Computed values

Formula  Method  Remark  Result
reaction NH3* + O* → NH2* + OH* on the Mo(110) surface  rev-vdW-DF2  the barrier may be too low, as DFT didn't follow the whole path  dTS(N-H), breaking bond 1.87 Å; H-O separation at the saddle point for the nascent bond 1.01 Å; magnitude of the imaginary frequency at the transition state in the rigid-slab approximation 179 cm-1; net adsorbate charge at the transition state from Bader analysis -1.10 e; change in forward activation energy on including zero-point energy -0.10 eV
loss of one H atom from adsorbed (CH3)2NNH2 to the N/Ti-terminated TiN(100) surface, leaving CH3N(CH3)NH* and H*  rev-vdW-DF2  -  dTS(N-H), breaking bond 1.47 Å; magnitude of the imaginary frequency at the transition state in the rigid-slab approximation 221 cm-1; net adsorbate charge at the transition state from Bader analysis -0.16 e; change in forward activation energy on including zero-point energy -0.15 eV